[DFT-r2SCAN] B on Si's site with added H near the interface of SiO2 on Si(001), 0.6 Å into the Si from interface 1 (remark: one site in one model; one charge is only metastable; the same calculation in HSE06 missed its lab check): (+1/0) charge transition level above the Si VBM = -1.87 eV, (0/-1) charge transition level above the Si VBM = 2.83 eV, (0/-2) charge transition level above the Si VBM = 1.82 eV, (-1/-2) charge transition level above the Si VBM = 0.81 eV